Calculated properties

crystal; space group; case; method; calculated widest gap near the Fermi level [eV]; calculated gap between filled and empty levels [eV]
AlGaIn2N4; Amm2, no. 38; N-site O (next to 2 Ga and 2 In), 4.17% O; HSE06; 1.549; 0.000